Calculated properties

Calculations on the decomposition of CH$_3$CH* into CH$_2$CH* and H* over the Mo/Si-terminated (110) facet of MoSi$_2$ in its tetragonal phase with harmonic transition-state theory on RPBE//rev-vdW-DF2 yield a log10 of the forward rate constant in s⁻¹ at 200 °C of 6.2, a log10 of the forward rate constant in s⁻¹ at 300 °C of 7.3, a log10 of the forward rate constant in s⁻¹ at 400 °C of 8.1 and a log10 k$_b$ (s⁻¹ per site, unit coverages) at 300 °C of 8.9.

With r2SCAN-D4//ωB97X-D3(BJ), we obtain for the gas-phase dissociative ionization e⁻ + HfCpCl3 → HfCl3⁺ + Cp + 2 e⁻ (remark: not checked against measurements) a thermodynamic threshold (T = 0 K) of 12.09 eV.

Calculations on a Zn atom (bonded to 4 O at 1.92 to 2.07 Å) in InGaZnO$_4$ in a low-density amorphous state at 5.24 g/cm³ (defect-free, quenched sample 5) with r²SCAN (remark: such values missed their lab check; a learned potential made the glass) yield a ⁶⁷Zn C_Q of -15.6 MHz and a quadrupole asymmetry parameter η of 0.53.

Calculations on interstitial Li in wurtzite GaN in P63mc (charge +1, atom: Ga with 4 N at 1.89 to 2.01 Å and 1 Li at 2.32 Å, 2.3 Å from the defect) with HSE06 ΔSCF on r2SCAN geometries (remark: such values missed their lab check, which had only other elements) yield a Ga 2p core-level shift relative to the perfect crystal of 0.65 eV.

With ωB97M-V//PBE0-D3(BJ), we obtain for the gas-phase reaction Pt(thd)2 → Pt(thd) + thd (thd: 2,2,6,6-tetramethyl-3,5-heptanedionato) (remark: not checked against measurements) a bond dissociation energy at 298 K (as an enthalpy) of 470.2 kJ mol⁻¹, a Δ$_r$G (298 K, 1 bar) of 389 kJ mol⁻¹, a Δ$_r$G (500 K, 1 bar) of 333 kJ mol⁻¹ and a Δ$_r$G (700 K, 1 bar) of 276 kJ mol⁻¹.

Calculations on the reaction NH2* → NH* + H* (decomposition of an adsorbed fragment; the group's H moves to a surface C atom that is two bonds from its site) at two neighbouring top atoms (C-NH2 and bare C) on 4H-SiC(000$\bar{1}$), otherwise H-terminated (0.98 nm² cell) with transition-state theory on r2SCAN+rVV10 (remark: this method missed its lab check on barriers) yield a base-10 logarithm of the barrier-crossing rate constant in s⁻¹ at 1100 °C of 9.0, a base-10 logarithm of the barrier-crossing rate constant in s⁻¹ at 1350 °C of 9.7 and a base-10 logarithm of the barrier-crossing rate constant in s⁻¹ at 1600 °C of 10.1.

Calculations on the reaction CH2CH2OH* → CHCH2OH* + H* on Ru(0001) with harmonic transition-state theory on RPBE//rev-vdW-DF2 yield a log10 of the forward rate constant in s⁻¹ at 200 °C of 10.1, a log10 of the forward rate constant in s⁻¹ at 300 °C of 10.6, a log10 of the forward rate constant in s⁻¹ at 400 °C of 11.0 and a log10 k$_b$ (s⁻¹ per site, unit coverages) at 300 °C of 7.6.

With rev-vdW-DF2, we obtain for the reaction cyclo[CH(SiCl3)CHCHCHCH]* → (Cp)* + SiCl3* on Si-terminated C54-TiSi2(111) (remark: not checked against measurements; the surface itself rearranges) a reaction energy E$_{rxn}$, non-interacting separate adsorbates of -0.62 eV.

With scalar-relativistic r2SCAN, we obtain for the isolated neutral Mg–Cl diatomic system (lowest electronic state found, head-on collision, by centre-of-mass energy) (remark: not checked against measurements) a r$_{min}$(E = 1000 eV) of 0.3993 Å and a r$_{min}$(E = 3000 eV) of 0.2416 Å.

Calculations on N impurity at the coincidence interface of (111)-oriented Cu and (0001)-oriented Ru (substituting for Cu 0.2 Å from the interface plane, one solute atom per 0.72 nm², matched at 13:12 surface cells, rotated by 16.1°, Ru strained by -2.7% and -2.7%) with r²SCAN (remark: not checked against measurements; an idealized interface, with no sites tried inside the Ru; the solute relaxes over 1 Å off that site) yield a ΔE$_{seg}$ from a bulk Cu interstitial site (negative = attractive) of -0.76 eV.

Calculations on a single O atom inserted into amorphous TiSi (in one cell, at the most stable site, with nearby atoms Ti 1.92, Ti 1.97, Ti 2.04, Ti 2.05 Å away, without zero-point energy) with r²SCAN (remark: not checked against measurements; a most stable site has a host atom moved to another place, and a lower one may have been missed; a learned potential made the glass) yield a ΔE$_{sol}$ per atom from triplet O$_2$(g) at the lowest-energy site of -4.09 eV.

Calculations on the gas-phase dissociative electron attachment e⁻ + InMe(PH3) → In(PH3)⁻ + CH3 with B2GP-PLYP-D3(BJ)//ωB97X-D3(BJ) (remark: not checked against measurements) yield a thermodynamic threshold (T = 0 K) of 1.93 eV.